## low quartz (SiO2), P_{O}, charge state +1, total spin 1, approximate point group C1
DD-PBE0 on HSE06 geometries results
remark: the ground state is unsure
total net spin on oxygen atoms: 0.31 electrons
total net spin on phosphorus atoms: 1.58 electrons
total net spin on silicon atoms: 0.10 electrons

## ZnO, Sb_{Zn}, q = +2, S = 1/2, approximately C_3v symmetry
DD-PBE0 on HSE06 geometries results
remark: this charge is never the stable one
total net spin on oxygen atoms: 0.71 electrons
total net spin on antimony atoms: 0.23 electrons
total net spin on zinc atoms: 0.06 electrons